Crystal; Symmetry; Case; measured; Method; Calculated Eg [eV]
monoclinic AlNi2P; P21/c, #14; (010) surface plane, d_slab = 13.6 Å; -; HISS; 0.0
orthorhombic Sn7Y3; Cmmm, #65; (100) surface plane, d_slab = 6.5 Å; -; HSE06; 0.0
tetragonal KRb4F5; I4/mmm, #139; -; -; HISS+SOC; 8.6
Ag2SnTe3; Fdd2; (010) surface, 13.5 Å film; bulk Ag2SnTe3 (phase not stated): band gap 0.08 eV (electrical); HSE06; 0.9
monoclinic PdIrSr4; C2/c, #15; (001) surface plane, d_slab = 9.6 Å; -; r2SCAN; 0.0
CdBa2B2O6; -; (100)-oriented film, thickness ≈ 8 Å; -; LDA; 2.5
rhombohedral BiSnAg; R-3m, #166; -; -; HSE06; 0.0
PdCoTiZr; -; (110)-oriented film, thickness t ≈ 8 Å (ordered-cell indices), Fe substitution at the outermost Co sites; -; HSE06; 0.0
tetragonal Al3Ga2Sb5; I-4m2, #119; (100) surface plane, d_slab = 4.3 Å; -; HSE06; 1.8
tetragonal Ir2TaTi; P4/mmm, #123; (110) surface plane, d_slab = 10.2 Å; -; HISS; 0.0
orthorhombic V3SiC; Cmcm, #63; (110) surface plane, d_slab = 5.8 Å; -; r2SCAN; 0.0
monoclinic Sn2S3Se; C2/m, #12; ultrathin sheet, 2-layer; -; LDA; 0.9
B20 NiSi; P213; (001) surface, 8.9 Å film; bulk NiSi (Pnma): band gap 0 eV (metallic, no gap); r²SCAN+rVV10; 0.0
tetragonal Ir5MoTi4; P4/mmm, #123; (110) surface plane, d_slab = 8.1 Å; -; HSE06; 0.0
Rb2TaF2Br4; C2/m; (110) surface, 5.9 Å film; -; HSE03+SOC; 0.0
LiSrBi; P4/nmm; (100) surface, 9.6 Å film; -; r2SCAN; 0.7
tetragonal Ni4TiMg3; P4/mmm, #123; (110) surface plane, d_slab = 4.2 Å; -; PBEsol; 0.0
V4Al3; I4/mmm; (100) surface, 4.7 Å film; -; HSE06; 0.0
AgFeZr4; -; (110)-oriented film, about 9 Å thick, with hafnium in place of the outermost zirconium; -; HSE06; 0.0
monoclinic Ca4AsP7; Cm, #8; -; -; HSE06; 0.0
ZnAgHf; -; (10-10)-oriented film, thickness t ≈ 13 Å (ordered-cell indices), Cd substitution at the outermost Ag sites; -; PBEsol; 0.0
orthorhombic Bi2GaAlO8; Immm, #71; -; -; HSE06; 1.4
ZnSeF; C2; (100) surface, 6.8 Å film; -; HSE06; 2.3
tetragonal NiRu2GeSi2; P4/mmm, #123; -; -; vdW-DF2; 0.0